- monoclinic HfO2 in P21/c, C on O's site next to Ta on Hf's site, charge +2, spin 1/2, on the O site with 3 Hf at a mean 2.08 Å, about C1 symmetry, nucleus: Hf with 6 O at 2.06 to 2.24 Å and 1 C at 2.28 Å, 2.28 Å from the atom with the most spin: r2SCAN on HSE06 geometries site spin magnetisation (Voronoi-cell integration) 0.005 electrons